low-density a-InGaZnO4 model with ρ = 4.75 g·cm⁻³, O atom (bonded to 2 Ga and 1 Zn at 1.82 to 2.10 Å), pristine, quenched model 8 by HSE06 on r2SCAN geometries (remark: such values missed their lab check; a learned potential made the glass) → ¹⁷O QCC (C_Q) 5.06 MHz
wurtzite GaN(0001) thin-film capacitor with its top and bottom Cr(110) electrodes shorted together, 8 cation planes thick, bcc Cr strained to fit the film, single domain by PBEsol with a finer k-mesh on r2SCAN+rVV10 geometries (remark: the same calculation in HSE06 missed its lab check; an interface reacted; sensitive to spin; carriers spilled into the film in r2SCAN+rVV10, so barriers and fields reflect a pinned band edge, not the interface; in GaN, electron barriers came out too high and hole barriers too low) → electron Schottky barrier height with polarization pointing away from the interface -0.27 eV, φ_Bn at the interface where P points from the film into the electrode 1.15 eV, p-type Schottky barrier with polarisation pointing away from the interface 2.16 eV, hole injection barrier at the electrode to which the polarization points 0.74 eV
amorphous InGaZnO_x (In/Ga/Zn molar ratio 1/4/1), O atom (bonded to 1 In and 3 Ga at 1.94 to 2.28 Å), pristine, quenched model 2 by r2SCAN (remark: such values missed their lab check; a learned potential made the glass) → ¹⁷O QCC (C_Q) 1.52 MHz, EFG tensor asymmetry 0.09
CH2CNC on Ru(0001) with 7.9 preadsorbed CH per nm², in-plane cell area 1.02 nm² by rev-vdW-DF2 (remark: this method missed its lab check on clean surfaces; the layer rearranges into a lower form than its reference) → formation energy taking CH4(g), NH3(g) and H2(g) as reference states 4.03 eV, ΔΔE_ads vs. clean surface (positive = weaker binding) 0.30 eV